Computed values

Task: estimate the PBEsol on r2SCAN geometries result for W on Cu's site in amorphous Cu50Zr50 (mean over sites) (remark: not checked against measurements; a learned potential made the glass; only 1 site gave a value; sites were chosen for an easy hop of the host's atom).
Answer: barrier to hop into a neighbouring Cu vacancy 0.37 eV